First-principles data

compound & symmetry & system & method & remark & result \\
\hline
HfZrPtTe$_{6}$ (hafnium zirconium platinum telluride) & P3m1 & $\mathrm{V_{Te}}$ (q = 0) (site 2 of 6), 36-atom cell & r2SCAN+D3(BJ) & doubtful: the average over energy may be far from the value at the Fermi level itself, and can even change the other way & DOS near E$_{F}$ (about ±0.4 eV) 0.314 states/eV per atom \\
ZrIn3 & I4/mmm & (100) surface, 4.2 Å film & MS-B86bl & - & calculated energy gap 0.00 eV \\